- polar orthorhombic (Pca21) Hf0.5Zr0.5O2 with Mg on 3.12% of the cation sites and compensating vacancies on 1.56% of the O sites, clamped to the polar phase's (001) plane at +1% biaxial strain, in its own lowest orientation, one quasi-random Zr16Hf15MgO63 cell: r2SCAN+rVV10 effective coordination number of magnesium 5.4, mean interatomic distance from Mg to its bonded neighbors 2.102 Å, effective coordination number of hafnium 6.7, mean interatomic distance from Hf to its bonded neighbors 2.131 Å, effective coordination number of zirconium 6.6, mean interatomic distance from Zr to its bonded neighbors 2.146 Å
- monoclinic (P21/c) HfO2 with Mg on 3.12% of the cation sites, compensating vacancies on 1.56% of the O sites and uncompensated vacancies on 1.56% of the O sites, stress-free, one quasi-random Hf31MgO62 cell: r2SCAN+rVV10 effective coordination number of magnesium 5.8, mean interatomic distance from Mg to its bonded neighbors 2.118 Å, effective coordination number of hafnium 6.5, mean interatomic distance from Hf to its bonded neighbors 2.121 Å, effective coordination number of oxygen 3.4, mean interatomic distance from O to its bonded neighbors 2.122 Å